Computed values

Crystal; Symmetry; System; lab value; Functional; Calculated lowest direct bandgap [eV]
LT-TiPtGe; -; at 15 GPa; -; DFT-r2SCAN; 2.159
Sr2STe; R-3m; -; -; PBEsol+D3(BJ); 2.262
ordered In₀.₅Ga₀.₅P; R3m; -; In0.5Ga0.5P (alloy, F-43m): band gap = 1.98 eV; HSE03; 1.446
AgCu₂AsS₄; Pmn2₁; -; -; MGGAC; 0.685